Relaxed structures from a DFT study of a free-standing (001) film of 6 cation layers cut from α-PbO2-type (Pbcn) GeO2; indexed on a 4.3 × 5.3 × 4.8 Å cell, 2×1 cell, with 2 H2O taken up on each face per 46 Å² cell

They can include metastable forms, forms that only their symmetry keeps from distorting, and reference structures, such as a clean host or a free molecule. Many lattices were held, and may come from another functional. Learned potentials proposed many of the starting structures, and made any amorphous part.

A film (24 Ge, 8 H and 52 O atoms), relaxed in r2SCAN+rVV10:
84
Lattice="8.6106 0 0 0 5.3237 0 0 0 30.2" pbc="T T F"
H 1.487 2.572 6.998
H 0.672 5.234 6.997
O 0.939 0.713 7.474
O 1.218 3.374 7.474
H 2.447 0.15 7.847
H 8.322 2.811 7.847
O 3.509 2.234 8.276
O 7.579 2.294 8.292
O 7.258 4.895 8.276
O 3.189 4.956 8.291
Ge 8.53 0.731 8.994
Ge 2.237 3.394 8.995
Ge 4.174 0.934 9.256
Ge 6.594 3.595 9.255
O 1.223 1.982 9.85
O 5.582 2.055 9.875
O 0.933 4.645 9.85
O 5.187 4.717 9.875
O 7.631 0.622 10.699
O 3.137 3.283 10.698
O 3.28 0.631 10.793
O 7.487 3.294 10.794
Ge 6.489 1.811 11.533
Ge 2.099 1.878 11.498
Ge 0.056 4.543 11.499
Ge 4.28 4.47 11.532
O 1.008 0.63 12.339
O 5.31 0.603 12.315
O 1.147 3.293 12.335
O 5.459 3.263 12.319
O 3.144 2.086 13.085
O 7.463 2.069 13.108
O 3.304 4.735 13.102
O 7.623 4.744 13.091
Ge 8.605 0.841 13.923
Ge 4.3 0.869 13.892
Ge 2.159 3.51 13.913
Ge 6.472 3.523 13.902
O 1.15 2.072 14.719
O 5.459 2.078 14.714
O 1.005 4.731 14.729
O 5.311 4.743 14.704
O 3.305 0.619 15.472
O 7.609 0.606 15.496
O 3.16 3.277 15.481
O 7.461 3.271 15.487
Ge 2.151 1.839 16.287
Ge 6.448 1.826 16.298
Ge 0.009 4.481 16.309
Ge 4.315 4.509 16.277
O 1.005 0.615 17.098
O 5.297 0.606 17.11
O 1.165 3.264 17.115
O 5.457 3.281 17.092
O 3.162 2.058 17.865
O 7.461 2.087 17.881
O 3.302 4.721 17.861
O 7.609 4.747 17.886
Ge 4.253 0.808 18.701
Ge 0.029 0.881 18.669
Ge 2.21 3.472 18.702
Ge 6.43 3.54 18.667
O 5.432 2.057 19.406
O 1.029 4.72 19.408
O 1.173 2.069 19.502
O 5.289 4.73 19.501
O 7.733 0.635 20.325
O 7.338 3.296 20.325
O 3.376 0.708 20.35
O 3.086 3.37 20.35
Ge 6.326 1.757 20.945
Ge 0.135 4.418 20.945
Ge 2.071 1.959 21.206
Ge 4.389 4.622 21.206
O 1.12 0.397 21.909
O 5.662 0.457 21.924
O 0.799 3.119 21.925
O 5.34 3.059 21.908
H 4.598 2.542 22.353
H 1.862 5.203 22.354
O 3.091 1.979 22.726
O 3.371 4.641 22.726
H 3.638 0.119 23.203
H 2.824 2.782 23.202

A film (24 Ge, 8 H and 52 O atoms), relaxed in r2SCAN+rVV10:
84
Lattice="8.6106 0 0 0 5.3237 0 0 0 30.1" pbc="T T F"
H 1.482 2.556 6.998
H 0.669 5.217 6.997
O 0.935 0.697 7.473
O 1.214 3.358 7.474
H 2.442 0.134 7.846
H 8.319 2.796 7.847
O 3.505 2.218 8.275
O 7.575 2.279 8.29
O 3.185 4.94 8.291
O 7.253 4.88 8.275
Ge 8.526 0.715 8.993
Ge 2.233 3.378 8.994
Ge 4.17 0.919 9.255
Ge 6.589 3.58 9.254
O 1.219 1.967 9.849
O 0.928 4.63 9.85
O 5.578 2.041 9.874
O 5.182 4.702 9.874
O 7.626 0.608 10.699
O 3.132 3.268 10.698
O 3.276 0.617 10.792
O 7.482 3.28 10.793
Ge 6.485 1.798 11.532
Ge 2.094 1.864 11.498
Ge 0.051 4.53 11.499
Ge 4.276 4.456 11.531
O 1.003 0.616 12.34
O 5.307 0.589 12.314
O 5.454 3.249 12.319
O 1.143 3.279 12.335
O 3.14 2.072 13.085
O 7.459 2.055 13.108
O 3.3 4.72 13.102
O 7.619 4.73 13.091
Ge 8.6 0.827 13.925
Ge 4.295 0.855 13.891
Ge 2.153 3.496 13.913
Ge 6.467 3.509 13.902
O 1.146 2.059 14.72
O 5.455 2.064 14.714
O 1 4.717 14.73
O 5.307 4.73 14.704
O 3.301 0.605 15.472
O 7.605 0.593 15.497
O 3.156 3.263 15.482
O 7.457 3.258 15.487
Ge 2.149 1.826 16.288
Ge 6.443 1.813 16.299
Ge 0.006 4.467 16.31
Ge 4.31 4.496 16.278
O 1.002 0.602 17.098
O 5.292 0.592 17.112
O 1.162 3.25 17.117
O 5.452 3.268 17.092
O 3.157 2.039 17.868
O 7.456 2.074 17.882
O 3.3 4.702 17.864
O 7.607 4.734 17.887
Ge 4.25 0.79 18.706
Ge 0.027 0.871 18.667
Ge 2.207 3.455 18.706
Ge 6.425 3.529 18.666
O 5.427 2.049 19.408
O 1.028 4.712 19.409
O 1.164 2.058 19.507
O 5.291 4.718 19.505
O 7.727 0.625 20.324
O 7.337 3.286 20.324
O 3.373 0.681 20.352
O 3.083 3.343 20.352
Ge 6.327 1.76 20.943
Ge 0.128 4.422 20.943
Ge 2.06 1.97 21.218
Ge 4.394 4.632 21.218
O 1.11 0.412 21.913
O 5.656 0.472 21.928
O 0.799 3.135 21.928
O 5.344 3.073 21.913
H 4.601 2.544 22.344
H 1.852 5.206 22.345
O 3.103 2.038 22.725
O 3.352 4.7 22.726
H 3.258 1.152 23.103
H 3.196 3.814 23.103

A film (24 Ge, 8 H and 52 O atoms), relaxed in r2SCAN+rVV10:
84
Lattice="8.6106 0 0 0 5.3237 0 0 0 30" pbc="T T F"
H 1.109 1.51 7.001
H 1.044 4.172 7.001
O 0.952 0.625 7.377
O 1.201 3.287 7.378
H 2.452 0.118 7.758
H 8.313 2.78 7.759
O 3.504 2.19 8.175
O 7.57 2.251 8.19
O 3.194 4.913 8.189
O 7.259 4.852 8.176
Ge 8.521 0.693 8.886
Ge 2.243 3.355 8.886
Ge 4.176 0.903 9.16
Ge 6.588 3.564 9.16
O 1.22 1.981 9.751
O 5.577 2.038 9.778
O 0.931 4.643 9.752
O 5.187 4.699 9.778
O 7.623 0.605 10.597
O 3.14 3.266 10.596
O 3.275 0.611 10.693
O 7.488 3.275 10.695
Ge 6.489 1.795 11.436
Ge 2.097 1.868 11.396
Ge 0.053 4.533 11.397
Ge 4.276 4.453 11.435
O 1.004 0.621 12.238
O 5.307 0.589 12.215
O 5.458 3.249 12.22
O 1.147 3.284 12.234
O 3.142 2.073 12.984
O 7.462 2.055 13.009
O 3.301 4.721 13.004
O 7.622 4.731 12.991
Ge 8.604 0.828 13.824
Ge 4.297 0.856 13.791
Ge 2.155 3.497 13.814
Ge 6.471 3.51 13.803
O 1.148 2.059 14.62
O 5.457 2.065 14.613
O 1.003 4.718 14.629
O 5.309 4.73 14.604
O 3.303 0.605 15.371
O 7.608 0.593 15.397
O 3.158 3.263 15.381
O 7.459 3.258 15.387
Ge 2.151 1.826 16.187
Ge 6.446 1.813 16.198
Ge 0.009 4.467 16.209
Ge 4.313 4.495 16.176
O 1.005 0.602 16.997
O 5.295 0.592 17.01
O 1.164 3.249 17.016
O 5.454 3.267 16.991
O 3.159 2.039 17.767
O 7.458 2.074 17.781
O 3.302 4.702 17.762
O 7.609 4.734 17.785
Ge 4.253 0.79 18.603
Ge 0.029 0.87 18.565
Ge 2.209 3.455 18.604
Ge 6.428 3.528 18.564
O 5.429 2.048 19.306
O 1.031 4.711 19.307
O 1.166 2.057 19.404
O 5.293 4.717 19.403
O 7.729 0.624 20.222
O 3.375 0.679 20.248
O 3.086 3.342 20.249
O 7.34 3.285 20.222
Ge 6.329 1.758 20.84
Ge 0.13 4.42 20.84
Ge 2.063 1.967 21.114
Ge 4.396 4.63 21.115
O 1.112 0.409 21.81
O 5.658 0.47 21.825
O 0.802 3.132 21.825
O 5.346 3.071 21.81
H 4.604 2.542 22.241
H 1.854 5.204 22.242
O 3.105 2.036 22.622
O 3.354 4.698 22.623
H 3.261 1.15 22.999
H 3.197 3.812 22.999
